Simulation summary

Formula  Space group  Case  Method  Remark  Result  experimental value
ZnAs2 (zinc diarsenide)  I4_122, No. 98  -  RPA@r2SCAN  -  formation energy from the elements -0.16 eV/atom  ZnAs2 (P21/c): formation enthalpy -7.6 kcal/mol (298 K)
Pt2Ni7  P-31m, No. 162  -  MACE-MPA-0 (machine-learned potential)  -  cell volume per atom 12.2 Å³/atom  -
Bi2CuK5  R-3m, No. 166  -  r2SCAN meta-GGA  -  CBM effective mass 0.16 m₀  -
C4H8N10O8  P-1, No. 2  under 2 GPa  PET-OMat-S+D3(BJ) (machine-learned potential)  without LO-TO splitting  highest phonon wavenumber at q = 0 (without LO–TO splitting) 3367 cm⁻¹  -